Q: What does DFT (PBE) give for VZrC2 (R-3m)?
A: The E_form is -0.6 eV atom⁻¹.

Task: estimate the DFT (PBE) result for titanium disulfide (I4_1/amd, No. 141) (remark: doubtful: it includes the strain energy of another functional's geometry).
Answer: E_form -1.1 eV atom⁻¹
In the lab, TiS2 (hexagonal, P-3m1) shows a formation enthalpy of -407.1 kJ/mol, or -1.406 eV/atom (298 K).

Task: estimate the PET-OMAD-S (machine-learned potential) result for AgZn2La3 (P-3m1, No. 164).
Answer: E_form -0.3 eV atom⁻¹

Task: estimate the r2SCAN meta-GGA result for Al5TaNbTi (P4/mmm, No. 123).
Answer: E_form -0.4 eV atom⁻¹